Within SevenNet-0 (machine-learned potential), the point defect Li_i^{×} in elpasolite Rb2NaInF6 (30-atom cell, μi = μi(pure element)) (remark: doubtful) is found to have a ΔEf of -1.2 eV. Within r2SCAN+D3(BJ)-ATM+SOC, neutral antisite vanadium on the Al sublattice in Zr2VAl3 (space group R-3m) (24-atom cell, μi = μi(pure element)) (remark: doubtful: it includes the strain energy of another functional's geometry) is found to have a ΔEf of 0.9 eV.